1. ordered Ta0.5Nb0.5Ru in P4/mmm, #123: r2SCAN meta-GGA volume per atom 15.8 Å³/atom
2. Ni4PtSc5 in P4/mmm, #123: r2SCAN meta-GGA E_form -0.65 eV per atom
3. RhNb3(110) surface in Fm-3m, #225, 6.8 Å thick layer: DFT (PBEsol) workfunction 4.59 eV
4. Au2Sr2Ge3 in P2_1/m, #11, neutral Va(Ge) defect (3-fold site), relative to the pure elements, supercell of 28 atoms: r2SCAN meta-GGA E_f 0.89 eV
5. CoRu5Sc6 in Immm, #71, neutral Co(Ru) defect (site 2 of 3), 24 atoms per supercell: r2SCAN+rVV10 electronic density of states near the Fermi level (within about 0.4 eV) 0.741 states/eV per atom
6. Pd2MgAs in Pnma, #62, neutral Pd(Mg) defect, 32 atoms per supercell: r2SCAN meta-GGA electronic density of states near the Fermi level (within about 0.4 eV) 0.354 states/eV per atom
7. Ag2CdSiS4 in I-42m, (100) surface, 11.0 Å film: r2SCAN meta-GGA surface energy γ 0.72 J m⁻²
8. SrCdNi6O8 in Pm-3: AM05 (remark: doubtful: it includes the strain energy of another functional's geometry) energy of mixing ΔE_mix (reference states: CdNi3O4 and SrNi3O4, both in space group Pm-3n) -7.937 meV per atom
9. Fe2Pd8Au in C2/m, (100) surface, 13.2 Å film: HSE06 hybrid DFT electronic density of states near the Fermi level (within about 0.2 eV) 0.322 states/eV per atom, largest single-site spin moment (m_max) 3.842 μB
10. H2Al2TeSeO10 in C2: DFT (PBEsol) (remark: doubtful: the cell and its end members may not have kept one structure) energy of mixing ΔE_mix (reference states: HAlTeO5 and HAlSeO5, both in space group C2/c) 5.912 meV per atom
11. ordered Ge3.5Si3.5C in P1, #1, Co(Si) defect (site 2 of 7), site fraction 1/14: MS2 (remark: doubtful: it includes the strain energy of another functional's geometry) substitution energy E_sub 1.20 eV
12. Sr2Ni3 in Immm, (100) surface, 4.2 Å film: PET-OMat-S (machine-learned potential) surface energy γ 0.76 J m⁻²
13. Hg2Ge2P3As in C2, #5, Se(P) defect (site 2 of 2), site fraction 1/12: DFT (PBEsol) (remark: doubtful) substitution energy E_sub 0.02 eV
14. Al3GaInN5 in Cm, #8, neutral Va(Al) defect (site 3 of 3), 30 atoms per supercell: TASK calculated widest band gap in the vicinity of the Fermi level 2.087 eV, calculated energy separation between the highest filled and lowest empty states 0.255 eV
15. CrMnYSi2 in I-4m2, #119, neutral Y(Cr) defect, 25 atoms per supercell: HISS electronic density of states near the Fermi level (within about 0.4 eV) 0.262 states/eV per atom, degree of spin polarisation around EF 12.69 %, total magnetization of the cell 5.414 μB, largest single-site spin moment (m_max) 4.057 μB
16. ordered In0.75Al0.25Sb in Amm2, #38, neutral Va(In) defect (site 2 of 2), relative to the pure elements, supercell of 32 atoms: DFT (PBEsol) (remark: doubtful) E_f 2.17 eV
17. ScZnIn2 in Cmcm, neutral H interstitial, 32-atom cell: HISS electronic density of states near the Fermi level (within about 0.4 eV) 0.312 states/eV per atom
18. In2SbSe in P4/mmm, (110) surface, 8.9 Å film: DFT (PBEsol) surface energy γ 0.34 J m⁻²
19. Al3Mn2Si2(010) surface in Cm, #8, 6.0 Å thick layer: r2SCAN meta-GGA (remark: doubtful) total magnetic moment per atom 0.32 Bohr magnetons per atom
20. Hf2PSe(11-20) surface in R3m, #160, 3.6 Å thick layer: r2SCAN meta-GGA calculated energy gap 0.00 eV
21. GaInB2As4 in P1, #1: SevenNet-0 (machine-learned potential) E_form 0.01 eV per atom
22. ordered W0.5Mo0.5Pt2, (110) thin film, thickness ≈ 8 Å, V substituted for the outermost Mo: HSE12s workfunction 4.97 eV
23. AlPt8(100) surface in I4/mmm, #139, 12.4 Å thick layer: DFT (PBEsol) workfunction 5.28 eV
24. PdPt2Si4 in R-3m, #166, neutral Si(i) defect, relative to the pure elements, supercell of 28 atoms: r2SCAN meta-GGA E_f 1.11 eV